At the CCSD(T)-corrected RPA+rSE//r2SCAN+rVV10 level, HCl adsorbed on low-cristobalite SiO₂(101) with a surface Si–CH₃ density of 4.9 nm⁻² (molecular adsorption, coverage 0.61 nm⁻²) (remark: not checked against measurements) shows a binding energy to the surface (negative if bound) of -0.28 eV.